Computed values

| Crystal | Case | Functional | Remark | Result |
|---|---|---|---|---|
| (2×2)-O/Ru(0001) (0.25 ML, hcp hollow) | O atom (bonded to W, and to Ru of the surface) of intact adsorbed WOCl4, θ = 0.99 nm⁻² | RPBE ΔSCF on r2SCAN+rVV10 geometries | not checked against measurements; at best metastable, as a reacted form is lower | core-level O 1s binding-energy shift (relative to O bonded to W in gaseous WOCl4, after adding the adsorbate-free surface's work function) -3.17 eV |
| isolated Na adatom on H-terminated Ge(100)-(2×1) (one H per dimer atom) | - | r2SCAN+rVV10 | it lies within the top layers, so is no ordinary adatom; may depend on the cell and k-mesh | distance to the nearest H atom (at its lowest site) 2.56 Å; height above the clean surface's outermost atom (at its lowest site) -1.20 Å; Bader charge (at its lowest site) 0.87 e; magnitude of its Hirshfeld spin moment (at its lowest site) 0.00 μB |
| amorphous SiO2 with 4.1 OH per nm² | band of the symmetric Si-Cl stretch of Cl bonded to Si (mixed with the skeletal bend at Si bonded to two Cl, O and Si; Si-Si stretch of Si bonded to three Cl and Si; the lower in wavenumber of 2 such; one mode per cell) at the reacting site after the step O-H* + Si2Cl6 → O-Si(SiCl3)Cl2* + HCl (SiCl3 = trichlorosilyl), 1.5 nm² cell | rev-vdW-DF2 | not checked against measurements; one small patch, and a learned potential made the glass; the product may have lower forms; less sure, as it couples to atoms that were held | infrared intensity (per cell, field normal to the surface) 4.2 km/mol |
| hydroxylated cubic bixbyite In2O3(111) with 3.4 bridging OH groups per nm² | reaction O-H* + SiH3(NiPr2) → O-SiH3* + HNiPr2 (first ligand exchange), 1.78 nm² slab cell | ωB97M-V//r2SCAN+rVV10 | not checked against measurements | adsorption energy before reaction (negative if bound) -0.86 eV; reaction energy (from the separated reactants to the separated products) 0.10 eV; reaction energy (from the separated reactants to the separated products, at the best site found) -0.92 eV; reaction energy (from the separated reactants to the adsorbed products, before desorption) -1.21 eV; desorption energy of the gaseous product 1.31 eV |